Computed values

r2SCAN meta-GGA gives Ni$_6$Sc$_2$B (R-3m) a ρ × λ (worst axis) of 24.4 ×10⁻¹⁶ Ω m². r2SCAN meta-GGA predicts that La2Pt15Ag2 (R-3m) has a ρ × λ (worst axis) of 17.6 ×10⁻¹⁶ Ω m². r2SCAN meta-GGA predicts that Sn$_3$InSr (Pnma) has a ρ × λ (worst axis) of 24.3 ×10⁻¹⁶ Ω m². r2SCAN meta-GGA predicts that Ag$_3$PtSr$_4$ (Pmm2) has a ρ × λ (worst axis) of 33.6 ×10⁻¹⁶ Ω m². r2SCAN meta-GGA predicts that Sc4Sn2CN (P-3m1) has a ρ × λ (worst axis) of 177 ×10⁻¹⁶ Ω m². r2SCAN meta-GGA predicts that Ti2SnS4 (C2/m) has a ρ × λ (worst axis) of 46.4 ×10⁻¹⁶ Ω m². r2SCAN meta-GGA predicts that Sn$_4$V$_6$Sc (R-3m) has a ρ × λ (worst axis) of 45.2 ×10⁻¹⁶ Ω m². r2SCAN meta-GGA predicts that ZnCu$_2$Pt (I-4m2) has a ρ × λ (worst axis) of 12.0 ×10⁻¹⁶ Ω m². r2SCAN meta-GGA predicts that Ni$_2$As$_3$ (R-3c) has a ρ × λ (worst axis) of 17.1 ×10⁻¹⁶ Ω m². r2SCAN meta-GGA predicts that Ba3YTi2O9 (P-3m1) has a ρ × λ (worst axis) of 147 ×10⁻¹⁶ Ω m² and a degree of transport spin polarisation of -100 %. r2SCAN meta-GGA gives AgIrYCa (P4mm) a ρ × λ (worst axis) of 14.0 ×10⁻¹⁶ Ω m² and a degree of transport spin polarisation of 15 %. r2SCAN meta-GGA predicts that PtHoAs (P6$_3$/mmc) has a ρ × λ (worst axis) of 45.9 ×10⁻¹⁶ Ω m².